interstitial O near the HfSiO4/Si(001) interface (0.8 Å into the amorphous HfSiO4 from interface 2, the lower (001) face of Si against HfSiO4, bonded to 2 Hf at charge 0, bonded to 1 Hf + 1 Si at charge -2) was studied in HSE (remark: one site in one model; shallow levels aren't counted; includes a wider rearrangement of the stack; the defect moves or rebonds away from this site; its depth differs with its charge), where its most stable defect charge state with the Fermi energy at the top of the silicon valence band equals 0.00 e and its stable charge state with the Fermi level at the conduction band minimum of Si equals -2 e.
Within HISS, P on Si's site near the interface of SiO2 on Si(001) (model 3) (3.4 Å into the Si from interface 1) (remark: one site in one model; shallow levels aren't counted) is found to have a most stable defect charge state with the Fermi energy at the top of the silicon valence band of 1 e and a stable charge state with the Fermi level at the conduction band minimum of Si of 0.00 e.